Computed values

a shorted capacitor of polar (Pca21) Hf0.5Zr0.5O2 (001) between Ti-ended TiN(111) electrodes, 8 cation planes thick, ordered alloy, at +2% biaxial strain, rock-salt TiN strained to fit the film, abrupt single-domain model, polarization counted from cubic fluorite by r2SCAN+rVV10 (remark: not checked against measurements; a band edge is near the Fermi level in r2SCAN+rVV10, so carriers may spill into the film) -> out-of-plane zero-field polarization of the structure at the film center, relative to cubic fluorite 41.8 μC/cm², D at the film center 40.5 μC/cm²